Calculated properties

Compound	Method	Remark	Harmonic free energy of adsorption at 10 Pa (200 °C) [eV]	Harmonic free energy of adsorption at 10 Pa (300 °C) [eV]	Harmonic free energy of adsorption at 10 Pa (400 °C) [eV]
CH$_3$C(CH$_3$)NH on N-terminated ε-TaN(10$\bar{1}$1)	RPBE//rev-vdW-DF2	the same calculation in rev-vdW-DF2 missed its lab check on binding energies	-0.16	0.14	0.43